When a two-dimensional crystal of GeSb2Te4 (GST124) is calculated with LDA, the theoretical band gap is 0.35 eV. We ran PBE on MoVS2Se2 (space group P3m1) and found that its theoretical band gap is 0.00 eV. When orthorhombic Sn4La3 (space group No. 63) (under uniaxial strain of -1.5% in the [010] direction) is calculated with PBE+D3(BJ), the theoretical band gap is 0.00 eV. We ran HSE06@PBE on tetragonal HfGe5N8 (space group No. 82) and found that its theoretical band gap is 2.76 eV.